At the one-shot HSE06 on r2SCAN+rVV10 orbitals and geometries level, an unsupported (001) nanosheet comprising 6 cationic layers of orthorhombic Pca21-ZrO2 (polar c axis, 1 HF adsorbed on each surface per 27 Å² cell, surfaces labeled by the as-cut polarization) (remark: not checked against measurements; the film left that phase as it relaxed, and what it became depends on the search) shows an excess energy per surface area (mean of both faces, relative to the crystal and free HF at 0 K) of -0.021 J/m² and an energy relative to the bulk monoclinic (P21/c) phase and free HF at 0 K of 56.7 meV per cation.
According to r2SCAN on r2SCAN+rVV10 geometries, a slab model of the tetragonal Hf0.5Zr0.5O2 (100) surface (P42/nmc, free-standing, 8 cation layers) (indices for lattice parameters 3.6, 3.6 and 5.2 Å, cation planes alternately Hf and Zr, ε_biaxial = -1.5%, pristine surfaces) (remark: not checked against measurements; the film left that phase as it relaxed, and what it became depends on the search) has an excess energy per surface area (mean of both faces, relative to the equally strained crystal) of 1.325 J/m², an energy relative to the bulk monoclinic (P21/c) phase without strain of 507.0 meV per cation and a magnitude of the difference between its faces' vacuum levels of 0.00 eV.
According to r2SCAN on r2SCAN+rVV10 geometries, an unsupported (101) nanosheet comprising 8 cationic layers of orthorhombic Pca21-HfO2 (polar axis along c, under -1.5% biaxial strain, clean surfaces labeled by the as-cut polarization) (remark: not checked against measurements; the film left that phase as it relaxed, and what it became depends on the search) has an excess energy per surface area (mean of both faces, relative to the equally strained crystal) of 1.979 J/m², an energy relative to the bulk monoclinic (P21/c) phase without strain of 633.1 meV per cation and a vacuum level at the polarization's positive face minus that at its negative face of 0.00 eV.